Simulation summary

* cubic SrF2, -0.5% (110) biaxial strain: GGA-PBE low-frequency dielectric constant 8; vs experiment: unstrained SrF2 (Fm-3m): static permittivity = 6.5 (300 K, at 500 Hz-100 GHz)
* ordered Mg0.2Zn0.8O in #12, -1.5% (001) biaxial strain: r²SCAN low-frequency dielectric constant 20
* hexagonal La2O2S in P-3m1, +1.2% biaxial strain in the (10-10) plane: GGA-PBEsol low-frequency dielectric constant 17
* Ba2PCl in #166, +1.5% (10-10) biaxial strain: GGA-PBEsol (remark: doubtful) low-frequency dielectric constant 18
* rocksalt CaSe: GGA-PBE low-frequency dielectric constant 13; vs experiment: static permittivity = 7.8
* CdF2 in #136: GGA-PBE low-frequency dielectric constant 8; vs experiment: CdF2 (Fm-3m): static permittivity = 8.33 (300 K, 100 kHz to 10 MHz)
* ZnIn2Se4 in #82: GGA-PBEsol (remark: doubtful) low-frequency dielectric constant 12
* InGaAl2O6 in #146: GGA-PBEsol low-frequency dielectric constant 13
* Se in #152, (0001) plane strained biaxially by +2%, remaining dimensions unchanged: PBE+D3(BJ) (remark: doubtful) low-frequency dielectric constant 21; vs experiment: unstrained Se (hexagonal (grey, metallic), P3121): static permittivity = 8.5 (at 3.3 cm wavelength)
* H2CdO2 in P-3m1, -0.5% uniaxial strain along [0001]: PBE+D3(BJ) low-frequency dielectric constant 8
* Sr3SbCl3 in #221: GGA-PBEsol low-frequency dielectric constant 16
* vacancy-ordered double perovskite Rb2TeCl6, -3.6% (001) biaxial strain: GGA-PBE low-frequency dielectric constant 10